1. MgCdSi2As4 (I-4): DFT-HSE06 (remark: doubtful: it includes the strain energy of another functional's geometry) alloy formation enthalpy from the I-42d parent compounds MgSiAs2 and CdSiAs2 -2.272 meV/atom